Simulation summary

## cubic BaFeO3 (Pm-3m), +2.4% biaxial strain in the (111) plane
PET-OMat-S (machine-learned potential) results
energy relative to the unstrained structure: 11.43 meV atom⁻¹
average in-plane stress (tensile positive): 5.538 GPa

## PtHf2Se3Te3 (#8), -1% [010] uniaxial strain
rVV10 results
energy relative to the unstrained structure: 0.745 meV atom⁻¹
uniaxial tensile stress (negative in compression): -0.879 GPa

## Pb2SnSTe2 (P3m1), +0.8% biaxial strain in the (0001) plane
PET-OMat-S (machine-learned potential) results
energy relative to the unstrained structure: 0.637 meV atom⁻¹
average in-plane stress (tensile positive): 0.397 GPa

## zinc-blende MgSe (#216), -0.75% equibiaxial strain in (110)
PET-MAD-S 1.6 (machine-learned potential) results
energy relative to the unstrained structure: 0.861 meV atom⁻¹
average in-plane stress (tensile positive): -0.647 GPa

## InGa3N4 (P-43m), +1% uniaxial strain along [110]
GFN1-xTB (tight binding) results
energy relative to the unstrained structure: 0.525 meV atom⁻¹
uniaxial tensile stress (negative in compression): 1.212 GPa

## TlCaSbBr2Cl4 (#5), -3% [001] uniaxial strain
r²SCAN results
energy relative to the unstrained structure: 0.938 meV atom⁻¹
uniaxial tensile stress (negative in compression): -0.297 GPa

## B3P2Sb (#156), +1.5% equibiaxial strain in (0001)
AM05 results
energy relative to the unstrained structure: 6.460 meV atom⁻¹
average in-plane stress (tensile positive): 5.009 GPa

## Ga2AlPAs2 (P3m1), +1.5% biaxial strain in the (0001) plane, other dimensions held
PBEsol results
energy relative to the unstrained structure: 5.373 meV atom⁻¹
average in-plane stress (tensile positive): 2.662 GPa

## MoV6 (#148), -3% equibiaxial strain in (0001)
r2SCAN+rVV10 results
remark: doubtful
energy relative to the unstrained structure: 10.59 meV atom⁻¹

## spinel In2CdO4 (#227), +2% equibiaxial strain in (110)
PET-OMat-S (machine-learned potential) results
energy relative to the unstrained structure: 7.150 meV atom⁻¹
average in-plane stress (tensile positive): 3.943 GPa

## S (#154), sheared by +3.6% between the [1-100] and [11-20] axes
r2SCAN+D3(BJ) results
energy relative to the unstrained structure: 0.630 meV atom⁻¹
tangential stress: 0.237 GPa

## CdMgS2 (#160), +0.5% [0001] uniaxial strain
PBEsol results
energy relative to the unstrained structure: 0.092 meV atom⁻¹
uniaxial tensile stress (negative in compression): 0.339 GPa